DFT results

In2NaRbF6 [Pc] | r²SCAN+rVV10 | EST (hole): 1.55 eV | depth of the hole polaron level: 3.23 eV
Gd2S3-type yttrium sesquioxide [Pnma] | G₀W₀@r²SCAN (with r²SCAN's spin-orbit coupling added) | smallest direct bandgap in single-shot GW (G₀W₀) with spin–orbit effects: 4.82 eV | computed G0W0+SOC direct–fundamental gap difference: 0.00 eV
GaRbSe2 [C2/c] | DFT-r2SCAN | magnetic moment: 0.00 μB/atom
TlZr2B3 [P-6m2] | DFT-r2SCAN | average volume per atom: 13.8 Å3/atom